| Crystal | Space group | Case | Functional | Remark | Result |
|---|---|---|---|---|---|
| a free-standing (110) film of 7 cation layers cut from cubic (Fm-3m) HfO2 | - | bare, held to its symmetry | HSE06 on r2SCAN+rVV10 geometries | not checked against measurements; keeps its phase only while its symmetry is held; the k-mesh can miss a band edge | E_vac − E_CBM(bulk) averaged over both faces 0.88 eV |
| amorphous Ga-Zn oxide (Ga:Zn = 2:1) | - | O atom (bonded to 1 Ga and 2 Zn at 1.81 to 1.94 Å), defect-free, quenched sample 2 | HSE06 on r2SCAN geometries | such values missed their lab check; a learned potential made the glass | ¹⁷O quadrupolar coupling constant C_Q -4.07 MHz |
| W/t-WSi2(112) adlayer system with atomic W on the Si termination | - | 1.24 nm² cell | RPBE//rev-vdW-DF2 | not checked against measurements; the surface itself rearranges; at best metastable in rev-vdW-DF2; lies above a mixture of thinner and denser layers in rev-vdW-DF2; may be far too high, as forms that rebuild the surface were set aside | E_form per adsorbate (mean, 8.0 nm⁻², μ_W = bulk W) 0.96 eV; E_form per adsorbate (mean, 12.9 nm⁻², μ_W = bulk W) 0.97 eV; E_form per adsorbate (mean, 14.5 nm⁻², μ_W = bulk W) 0.95 eV |
| gaseous Co(NMe2)⁻ | - | quartet, anion of: (dimethylamido)cobalt | r2SCAN-D4//ωB97X-D3(BJ) | the doublet is spin-contaminated, so the true gap may differ much | electronic energy of the S = 1/2 state relative to the S = 3/2 state 0.36 eV |
| Al(CH3)2* dissociation into Al(CH3)* and CH3* on Mo(110) | - | - | rev-vdW-DF2 | this method missed its lab check; no saddle, as the path falls straight to the products; the top lies below the separated reactants or products | maximum energy along the proposed reaction path, relative to the adsorbed reactant -0.04 eV |
| α-Al2O3 | R-3c | C on O's site, charge -2 | DFT (r2SCAN) | - | QTAIM charge of a single Al atom 3.9 Å away from the defect centre 2.51 e |
| polar orthorhombic Hf0.5Zr0.5O2 (space group Pca2_1) with 6.25% of the cations replaced by La and 6.25% by Ta | - | (001) film at -2% biaxial strain, one quasi-random Hf14Zr14La2Ta2O64 cell | r2SCAN+rVV10 | not checked against measurements | a-axis lattice constant 5.167 Å; lattice constant b 4.977 Å; c-axis lattice parameter 5.171 Å |
| splitting of adsorbed SiBrCl2 into adsorbed SiCl2 and one bromine adatom on the silicon-terminated (210) face of TiSi (axis lengths b < c < a) | - | - | r2SCAN+rVV10//rev-vdW-DF2 | the same calculation in rev-vdW-DF2 missed its lab check | activation energy (E_a) relative to the adsorbed reactant state 0.10 eV |
| reaction NiFCl(g) → NiCl(g) + F(g) | - | - | ωB97M-V//ωB97X-D3(BJ) | not checked against measurements; an electronic state is unsure | D_0 4.62 eV |
| gaseous AlMe2(nPr) | - | name: dimethyl(propyl)aluminium | ωB97M-V//ωB97X-D3(BJ) | not checked against measurements; the ion is at best metastable | adiabatic electron affinity (AEA) -0.14 eV; negative-ion vertical detachment energy 0.58 eV |
| Aurivillius-phase strontium bismuth tantalum oxide | #36 | Ca at the Sr position (CaSr) | DD-RSH-CAM | this charge state isn't settled | Ca–O nearest-neighbour bond length for charge +2 2.32 Å; Ca dopant offset from the lattice site at q = +2 0.28 Å; Ca–O nearest-neighbour bond length for charge 0 2.45 Å; Ca dopant offset from the lattice site at q = 0 0.11 Å |
| amorphous In-Ga oxide (In:Ga = 1:5) | - | metal with a share of the trapped electrons at an O vacancy holding one H (charge -1; with two electrons trapped on metals) | r2SCAN ΔSCF | not checked against measurements; a learned potential made the glass; some sites include a lasting rearrangement of the glass; most sites are probably less stable than at charge +1 | site-to-site variation (1σ) in the Ga 2p core-level shift across the 7 sites where the atom in question is Ga 0.17 eV |